Q: What does r²SCAN+U give for Sr3CoO5 (space group P63mc)?
A: The average volume per atom is 16.7 Å^3/atom.

Q: What does DFT (PBE) give for K2Ni(CO3)2 (space group C2/m)?
A: The magnetic moment is 0.00 Bohr magnetons per atom.